amorphous InGaZnO4 with one O atom replaced by Cl, at an O site originally bonded to Ga at 1.90 Å, Zn at 2.13 Å, In at 2.18 Å, In at 2.25 Å by HISS (remark: a learned potential made the glass; not checked against measurements; one site in one model; includes a lasting rearrangement of the glass) → Fermi level, counted upwards from the conduction band minimum, at which the ion takes two electrons and parts into a neutral O vacancy and a distant ion (charge +1) 0.54 eV